Simulation summary

ErP3O9 (Cc) by hybrid DFT (HSE06) (remark: 4f levels left out) → calculated smallest valence-to-conduction band separation at the same k-point 7.70 eV
HgInPSe (R3m, rhombohedral) by GW (G0W0 from HSE06) → calculated smallest valence-to-conduction band separation at the same k-point 0.84 eV, quasiparticle residue at the top of the valence band 0.76, quasiparticle residue at the bottom of the conduction band 0.79, calculated band gap including spin-orbit coupling 0.76 eV, calculated minimum vertical band gap in the presence of SOC 0.76 eV
Li2MnCrF6 (P1) by r2SCAN+U → calculated smallest valence-to-conduction band separation at the same k-point 2.48 eV
RbBeGaBr4 (P2_1/m, monoclinic) by r2SCAN+rVV10 → calculated smallest valence-to-conduction band separation at the same k-point 3.49 eV
KNb3O6(TeO3)2 (Pbcm) by DFT (r2SCAN) → calculated smallest valence-to-conduction band separation at the same k-point 3.03 eV, calculated band gap including spin-orbit coupling 2.96 eV
CdZnMnTe3 (Imm2, orthorhombic) by r2SCAN+rVV10 → calculated smallest valence-to-conduction band separation at the same k-point 1.81 eV, calculated band gap including spin-orbit coupling 1.61 eV
Cs2PIBr6 (Fm-3m, cubic) by hybrid DFT (HSE06) → calculated smallest valence-to-conduction band separation at the same k-point 0.84 eV, calculated band gap including spin-orbit coupling 0.00 eV
LBGO (P3_1, trigonal) by hybrid DFT (HSE06) → calculated smallest valence-to-conduction band separation at the same k-point 6.10 eV, calculated band gap including spin-orbit coupling 6.09 eV